At the r2SCAN+rVV10 level, rubidium lithium protactinium telluride (Rb2Li2PaTe4) in C2/m shows a mean Bader basin volume (Rb) of 30.2 Å³, a mean Bader basin volume (Li) of 3.9 Å³, a mean Bader basin volume (Pa) of 23.6 Å³ and a mean Bader basin volume (Te) of 52.7 Å³.

At the DFT (r2SCAN) level, thallium cobalt vanadium sulfide (TlCoVS3) in P21/m shows an energy above hull of 28 meV/atom, a cohesive energy of 4.17 eV/atom, a density of 5.52 g/cm³ and a formation energy with spin-orbit coupling of -0.755 eV/atom.

According to DFT (r2SCAN), palladium arsenide (PdAs) in P63/mmc has a colour CIELAB (L*) of 85, a colour CIELAB (a*) of 0.00, a colour CIELAB (b*) of 8 and a colour CIELAB (C*) of 8.

According to DFT (r2SCAN), the Zr-Ni-Ga compound ZrNiGa2 in I4mm (remark: metallic, and in good metals electrons carry most of the heat) has a bulk over shear modulus of 1.80, a longitudinal sound speed of 5.63 km/s, a transverse sound speed of 3.18 km/s, a mean sound speed of 3.54 km/s, a Debye temperature of 424 K and a minimum lattice thermal conductivity of 1.1 W/(m K).